DFT results

Compound, System, Functional, Remark, +2/+1 trap level above the valence band edge of 4H-SiC [eV]
C interstitial near the nitrided SiO2/4H-SiC interface on the polar (0001) and (000-1) faces, "0.6 Å into the amorphous SiO2 from interface 2, the C face, (000-1), of 4H-SiC against nitrided SiO2, bonded to 1 N + 1 O + 1 Si at charge +2, bonded to 1 N + 1 O + 2 Si at charge -2", TASK, one site in one model; one charge is only metastable; its depth differs with its charge; the same calculation in HSE06 missed its lab check, -0.03